According to r2SCAN, Tl4AgPt3Cs2 (P6/mmm) has a net spin moment of 0.0 Bohr magnetons per atom. According to r2SCAN, CuPd3NiSr5 (Cmc21) has a heat of formation of -0.4 eV atom⁻¹. At the PBE-D3(BJ) level, CFI-framework SiO2 at 455 K and 4 bar shows an energy with respect to the quartz polymorph of 9.08 kJ/mol per T. According to r²SCAN+rVV10, TaAs (I41md) has a density of 12.35 g/cc, an energy relative to competing phases of -65 meV/atom, a cohesive energy of 6.36 eV atom⁻¹ and a density of states at the Fermi level of 0.04 per eV per atom.